Calculated properties

| formula | space group | method | result |
|---|---|---|---|
| Y$_2$Rh$_3$PdGa$_4$ | P$\bar{4}$m2 | r²SCAN | states at the Fermi level per eV per atom of its element (Y 4d) 0.68; states at the Fermi level per eV per atom of its element (Rh 4d) 0.44; states at the Fermi level per eV per atom of its element (Pd 4d) 0.13; states at the Fermi level per eV per atom of its element (Ga 4s) 0.048; states at the Fermi level per eV per atom of its element (Ga 4p) 0.41 |
| Mg$_2$GaSi | P2$_1$/m | r²SCAN | states at the Fermi level per eV per atom of its element (Ga 4s) 0.045; states at the Fermi level per eV per atom of its element (Ga 4p) 0.29; states at the Fermi level per eV per atom of its element (Si 3p) 0.26 |